First-principles data

## Cs2AgF5 (P4/mmm)
HSE06 results
remark: doubtful
electron band mass: 2.91 mₑ

## Cu6SnWSe8 (F-43m)
r²SCAN results
cell volume per atom: 22.5 Å³ per atom

## Sc4GeO8 (C2/m), in the unit cell of Ga4GeO8
r²SCANh results
computed VBM–CBM gap: 5.16 eV

## YAlSi (P4/nmm)
r²SCAN results
formation energy from the elements: -0.55 eV/atom

## LaAuOS (P4/nmm)
PET-OMAD-S (machine-learned potential) results
remark: without LO-TO splitting
highest optical phonon frequency at Γ: 397 cm⁻¹

## Mg2HgZn2Se5 (R3m), +2% [11-20] uniaxial strain
r²SCAN results
wavenumber of the lowest-lying optical phonon at the Brillouin zone centre (negative if imaginary): 20.58 cm⁻¹

## La4Lu2O9 (P3m1)
PET-OMAD-S (machine-learned potential) results
remark: doubtful: it relaxed to a cell whose proportions differ from the given one's by over 8%; without LO-TO splitting
highest optical phonon frequency at Γ: 485 cm⁻¹

## Nb3Cr (Immm)
MACE-MPA-0 (machine-learned potential) results
cell volume per atom: 16.4 Å³ per atom

## Sr4TeSe3 (R-3m)
SevenNet-l3i5 (machine-learned potential) results
wavenumber of the lowest-lying optical phonon at the Brillouin zone centre (negative if imaginary): 49.50 cm⁻¹

## Rb2InBiI6 (R3), at 1 GPa
r²SCAN results
lattice parameter a: 8.793 angstrom
c: 20.21 angstrom
density: 4.625 g/cm3
mean nearest-neighbour distance: 3.198 angstrom

## InGa3Al2Sb6 (P3m1)
GGA-PBEsol results
computed VBM–CBM gap: 0.00 eV

## Ba2AuAs (R3m)
SCAN0 results
computed smallest direct gap: 1.871 eV

## CsK4CuO2Se (P4/mmm), -0.75% uniaxial strain along [001]
r²SCAN+D3(BJ)-ATM results
computed VBM–CBM gap: 1.48 eV

## NiRh2 (I4/mmm)
r²SCAN results
phonon-limited basal-plane resistivity at room temperature: 7.943 μΩ-cm
c-axis ρ_e-ph at room temperature: 7.736 μΩ-cm
electron-phonon interaction constant lambda: 0.413
electron MFP at room temperature: 5.341 nm

## PtAl5 (P-3m1), in the unit cell of NiAl5
HSE06 results
remark: without LO-TO splitting
highest optical phonon frequency at Γ: 397 cm⁻¹

## chalcopyrite silver aluminium selenide, -1% [100] uniaxial strain
HSE06 results
computed smallest direct gap: 2.324 eV
measured: unstrained AgAlSe2 (chalcopyrite, I-42d): band gap = 2.55 eV